Computed values

| crystal | space group | case | functional | remark | work function [eV] |
|---|---|---|---|---|---|
| Ca2CuFeO3Se | P4/nmm | (100) surface, 7.6 Å film | r2SCAN | - | 3.6 |
| AgNiO2 | - | (001) film, about 7 Å thick (on the ordered crystal's own axes), with Cu for the outermost Ag | HSEsol | doubtful: this k-mesh is coarse for a metal | 5.6 |
| InGaO2 | R-3m | (11-20) surface, 9.0 Å film | LDA | - | 4.7 |
| (001)-oriented PdNi₂B surface | #63 | film 13.3 angstroms in thickness | HSE03 | - | 4.1 |
| (100)-oriented Pt₄Cu surface | #87 | film 9.1 angstroms in thickness | r2SCAN | - | 5.2 |
| (100)-oriented WCo₃ surface | #139 | film 7.1 angstroms in thickness | PBEsol | - | 4.9 |
| Nb2Ru3In | P4/mmm | (110) surface, 9.0 Å film | r2SCAN | - | 4.5 |
| (001)-oriented Ti₅Ru₆Al surface | #71 | film 12.9 angstroms in thickness | HSE12s | - | 4.5 |
| (010)-oriented La₆P₅S surface | #12 | film 18.9 angstroms in thickness | r2SCAN | - | 2.9 |
| (010)-oriented Rh₂B surface | #62 | film 3.8 angstroms in thickness | WC | - | 4.9 |
| PdAg4Zn5 | P4/mmm | (101) surface, 6.0 Å film | mBEEF | - | 4.2 |
| (110)-oriented Pd₈AuSn₂ surface | #12 | film 7.8 angstroms in thickness | r2SCAN+rVV10 | - | 4.6 |
| RhNi4Al5 | P4/mmm | (110) surface, 6.1 Å film | r2SCAN+rVV10 | - | 4.9 |
| (11-20)-oriented CuAl₃ surface | #166 | film 5.6 angstroms in thickness | r2SCAN | - | 4.3 |
| SrCuSn₂ | - | (001) surface slab, approximately 9 Å thick, with Ge on the outermost Sn sites | PBEsol | - | 3.9 |
| (100)-oriented MoPd₂ surface | #63 | film 16.4 angstroms in thickness | HSE06 | - | 5.0 |